DFT results

At the transition-state theory on r²SCAN+rVV10 level, the reaction H(g) + Cl* → HCl(g) (abstraction by a radical) at a surface Si atom on Cl-passivated Si0.5Ge0.5(001)-(2×1) strained to the Si lattice constant (−2.0%) (surface cell area 2.36 nm²) (remark: this method missed its lab check on barriers; one random arrangement of the alloy) shows a log10 of the rate of crossing the barrier in s⁻¹ (from the gas at 1 Torr, per free site, 400 °C) of 4.5, a log10 of the rate of crossing the barrier in s⁻¹ (from the gas at 1 Torr, per free site, 600 °C) of 4.9, a log10 of the rate of crossing the barrier in s⁻¹ (from the gas at 1 Torr, per free site, 800 °C) of 5.1 and a log10 of the rate of crossing the barrier in s⁻¹ (from the gas at 1 Torr, per free site, 1000 °C) of 5.3.
At the transition-state theory on r²SCAN+rVV10 level, the etch step (*O)3Si(OH) + H2O(g) → (*O)2Si(OH)2 + *OH (H2O breaking the Si-O back bond) on α-cristobalite SiO2(101) with 4.9 ≡Si-OH per nm² (one OH per surface Si bearing it) (surface unit cell of 1.63 nm²) (remark: this method missed its lab check on barriers) shows a log10 of the rate of crossing the barrier in s⁻¹ (from the gas at 1 Torr, per free site, 250 °C) of -7.5, a log10 of the rate of crossing the barrier in s⁻¹ (from the gas at 1 Torr, per free site, 600 °C) of -3.8, a log10 of the rate constant of crossing the barrier in s⁻¹ (from the adsorbed state, 25 °C) of -14.4, a log10 of the rate constant of crossing the barrier in s⁻¹ (from the adsorbed state, 250 °C) of -3.0 and a log10 of the rate constant of crossing the barrier in s⁻¹ (from the adsorbed state, 600 °C) of 3.1.
According to transition-state theory on rev-vdW-DF2//r²SCAN+rVV10, the reaction Si3H8(g) + H* → Si2H5* + SiH4(g) (exchange with a surface group; the molecule's Si atom gives one of its own H atoms to the leaving group, and takes the surface's) at a surface Si atom that is rebonded to a step on hydrogen-terminated Si(001)-2×1 surface with SB steps in the rebonded configuration (surface cell area 4.73 nm²) (remark: not checked against measurements) has a log10 of the rate of crossing the barrier in s⁻¹ (from the gas at 1 Torr, per free site, 400 °C) of -8.1, a log10 of the rate of crossing the barrier in s⁻¹ (from the gas at 1 Torr, per free site, 600 °C) of -5.9, a log10 of the rate of crossing the barrier in s⁻¹ (from the gas at 1 Torr, per free site, 800 °C) of -4.5, a log10 of the rate of crossing the barrier in s⁻¹ (from the gas at 1 Torr, per free site, 1000 °C) of -3.4, a log10 of the rate constant of crossing the barrier in s⁻¹ (from the adsorbed state, 400 °C) of 0.1 and a log10 of the rate constant of crossing the barrier in s⁻¹ (from the adsorbed state, 600 °C) of 2.9.
At the transition-state theory on ωB97M-V//r²SCAN+rVV10 with a CCSD(T) cluster correction level, the reaction N-H* + SiH3(NSi2H6) → N-SiH3* + disilazane (first ligand exchange) on β-phase Si3N4(0001) with surface group densities of 6.0 nm⁻² (NH2) and 6.0 nm⁻² (NH) (surface cell area 1.50 nm²) (remark: r2SCAN+rVV10 missed its lab check on barriers; a higher saddle may lie on the way; a lower path may exist) shows a log10 of the rate of crossing the barrier in s⁻¹ (from the gas at 1 Torr, per free site, 100 °C) of -8.8, a log10 of the rate of crossing the barrier in s⁻¹ (from the gas at 1 Torr, per free site, 200 °C) of -7.1, a log10 of the rate of crossing the barrier in s⁻¹ (from the gas at 1 Torr, per free site, 300 °C) of -5.9, a log10 of the rate of crossing the barrier in s⁻¹ (from the gas at 1 Torr, per free site, 400 °C) of -5.1, a log10 of the rate constant of crossing the barrier in s⁻¹ (from the adsorbed state, 100 °C) of -3.4 and a log10 of the rate constant of crossing the barrier in s⁻¹ (from the adsorbed state, 200 °C) of -0.3.
According to transition-state theory on HSE06-D3(BJ)//r²SCAN+rVV10 with a ωB97M-V cluster correction, the etch step (*Ge)SiHF2 + H2O(g) → *GeH + SiHF2(OH)(g) (H2O breaking the last Si-Ge back bond) on (111) surface of germanium with every outermost atom terminated by a single hydrogen atom (1.25 nm² supercell) (remark: r2SCAN+rVV10 missed its lab check on barriers) has a log10 of the rate of crossing the barrier in s⁻¹ (from the gas at 1 Torr, per free site, 25 °C) of -15.2, a log10 of the rate of crossing the barrier in s⁻¹ (from the gas at 1 Torr, per free site, 250 °C) of -8.0, a log10 of the rate of crossing the barrier in s⁻¹ (from the gas at 1 Torr, per free site, 600 °C) of -4.1, a log10 of the rate constant of crossing the barrier in s⁻¹ (from the adsorbed state, 25 °C) of -8.2 and a log10 of the rate constant of crossing the barrier in s⁻¹ (from the adsorbed state, 250 °C) of 0.3.